With transition-state theory on r2SCAN+rVV10, we obtain for the reaction O-H* + MoCl5 → O-MoCl4* + HCl at a full inhibitor layer of dichlorodimethylsilane (bound by SiMe2Cl2 + H* → SiC2H6Cl* + HCl; 2.8 per nm²) on amorphous SiO₂ with 4.1 OH/nm² (1.45 nm² cell, gas at 10 Pa) (remark: not checked against measurements; one patch of a glass that a learned potential made; the slab has a lower form; with estimated vibrations) an Arrhenius activation energy for reaction from the adsorbed state (400 °C) of 1.16 eV, a log10 A (s⁻¹), reaction from the adsorbed state, 400 °C of 10.8, a log10(k/s⁻¹) from the adsorbed state at 400 °C of 2.1, a log10 of the rate constant of the reverse reaction in s⁻¹ at 400 °C of 7.2 and a log10 of the reactive sticking probability at 400 °C of -11.7.